Computed values

r2SCAN+rVV10, for the best-conducting or the mean polarisation gives Ba2SnSbO6 (Fm-3m, cubic) a photon energy for an interband contribution of 1 to the imaginary permittivity (light polarized along the best-conducting direction or polarization-averaged) of 0.64 eV and a lowest plasmon energy for the most conductive or the average polarisation of 1.88 eV.

r2SCAN, for the best-conducting or the mean polarisation gives CaNd2NS2 (P-3m1, trigonal) a photon energy for an interband contribution of 1 to the imaginary permittivity (light polarized along the best-conducting direction or polarization-averaged) of 1.02 eV.

r2SCAN, for the best-conducting or the mean polarisation gives KSrNi2H6 (Fm-3m, cubic) a photon energy for an interband contribution of 1 to the imaginary permittivity (light polarized along the best-conducting direction or polarization-averaged) of 0.33 eV and a lowest plasmon energy for the most conductive or the average polarisation of 1.07 eV.

r2SCAN, for the best-conducting or the mean polarisation predicts that K6AlAs2 (Ibam, orthorhombic) (wavelength: 555, thickness: 200) has a photon energy for an interband contribution of 1 to the imaginary permittivity (light polarized along the best-conducting direction or polarization-averaged) of 0.60 eV.

r2SCAN, for the best-conducting or the mean polarisation predicts that Ga11SiO18 (Cm, monoclinic) has a photon energy for an interband contribution of 1 to the imaginary permittivity (light polarized along the best-conducting direction or polarization-averaged) of 5.96 eV and a lowest plasmon energy for the most conductive or the average polarisation of 1.40 eV.

r2SCAN, for the best-conducting or the mean polarisation predicts that 1T-TaS2 (P-3m1) has a photon energy for an interband contribution of 1 to the imaginary permittivity (light polarized along the best-conducting direction or polarization-averaged) of 0.60 eV.

r2SCAN, for the best-conducting or the mean polarisation predicts that Sc2SbI2 (P-3m1, trigonal) has a photon energy for an interband contribution of 1 to the imaginary permittivity (light polarized along the best-conducting direction or polarization-averaged) of 1.07 eV and a lowest plasmon energy for the most conductive or the average polarisation of 1.05 eV.

r2SCAN, for the best-conducting or the mean polarisation gives Sr2LaO3 (P-3m1, trigonal) a photon energy for an interband contribution of 1 to the imaginary permittivity (light polarized along the best-conducting direction or polarization-averaged) of 0.86 eV and a lowest plasmon energy for the most conductive or the average polarisation of 2.06 eV.

r2SCAN, for the best-conducting or the mean polarisation predicts that CaTa3O6 (Immm, orthorhombic) has a photon energy for an interband contribution of 1 to the imaginary permittivity (light polarized along the best-conducting direction or polarization-averaged) of 0.42 eV and a lowest plasmon energy for the most conductive or the average polarisation of 0.96 eV.

r2SCAN, for the best-conducting or the mean polarisation gives In5SnO6(OH)6 (P1) a photon energy for an interband contribution of 1 to the imaginary permittivity (light polarized along the best-conducting direction or polarization-averaged) of 4.89 eV and a lowest plasmon energy for the most conductive or the average polarisation of 1.60 eV.

r2SCAN+rVV10, for the best-conducting or the mean polarisation predicts that Y4N3S (R-3m, rhombohedral) has a photon energy for an interband contribution of 1 to the imaginary permittivity (light polarized along the best-conducting direction or polarization-averaged) of 0.36 eV and a lowest plasmon energy for the most conductive or the average polarisation of 1.70 eV.

r2SCAN, for the best-conducting or the mean polarisation gives Hg2TeF5 (Fmm2, orthorhombic) a photon energy for an interband contribution of 1 to the imaginary permittivity (light polarized along the best-conducting direction or polarization-averaged) of 5.07 eV and a lowest plasmon energy for the most conductive or the average polarisation of 3.20 eV.

r2SCAN+rVV10, for the best-conducting or the mean polarisation predicts that LaTiN2 (P4/nmm, tetragonal) has a photon energy for an interband contribution of 1 to the imaginary permittivity (light polarized along the best-conducting direction or polarization-averaged) of 0.41 eV.

r2SCAN+D4, for the best-conducting or the mean polarisation gives Y2NF2 (P-3m1, trigonal) a photon energy for an interband contribution of 1 to the imaginary permittivity (light polarized along the best-conducting direction or polarization-averaged) of 2.66 eV and a lowest plasmon energy for the most conductive or the average polarisation of 2.38 eV.

r2SCAN, for the best-conducting or the mean polarisation predicts that ordered Ta0.5Nb0.5S2 (P-6m2, hexagonal) has a photon energy for an interband contribution of 1 to the imaginary permittivity (light polarized along the best-conducting direction or polarization-averaged) of 1.68 eV and a lowest plasmon energy for the most conductive or the average polarisation of 1.10 eV.